HSE gives the neutral Va$_{\mathrm{Al}}$ defect in magnesium gallium aluminum oxide MgGaAlO$_4$ (space group C2/m) (simulation box of 42 atoms) a calculated largest eigenvalue gap in the neighborhood of the Fermi level of 3.590 eV, a calculated electronic gap between occupied and empty levels of 0.469 eV, a M$_{tot}$ per cell of 3 Bohr magnetons and a highest spin magnetic moment among all atomic sites of 0.747 Bohr magnetons.

r²SCAN gives the neutral Hf$_{\mathrm{i}}$ defect in Hf-Pd-Bi compound HfPd$_9$Bi$_2$ (space group P4/mmm) (simulation box of 24 atoms) a density of electronic states g(E) within roughly 0.4 eV on either side of the Fermi level of 0.470 states/eV per atom.

r²SCAN predicts that CrP2 (space group C2/m) has a smallest interatomic separation of 2.183 Å.

HSE gives a (100)-oriented surface of strontium nickel hydride Sr$_2$NiH$_5$ (space group I4mm) (t$_{film}$ = 5.2 Å) (remark: doubtful) an E$_{vac}$ − E$_F$ of 2.0 eV.

HSE12s predicts that the (110) surface of Pd2AgGa (space group P4/mmm) (6.2 Å film) (remark: doubtful: it includes the strain energy of another functional's geometry) has a surface energy σ of 1.0 J/m^2.

AM05 predicts that the neutral Ti$_{\mathrm{i}}$ defect in titanium selenide Ti$_2$Se$_3$ (space group P2$_1$/m) (simulation box of 30 atoms) has a density of electronic states g(E) within roughly 0.4 eV on either side of the Fermi level of 0.773 states/eV per atom.

DD-r2SCANH predicts that Cs3Ag2Cl3Br2 (space group Fmmm) has a calculated largest eigenvalue gap in the neighborhood of the Fermi level of 4.831 eV and a calculated electronic gap between occupied and empty levels of 4.831 eV.

r2SCAN+SOC gives Sr3Rh2Zn (space group R-3c) a density of electronic states g(E) within roughly 0.4 eV on either side of the Fermi level of 0.437 states/eV per atom.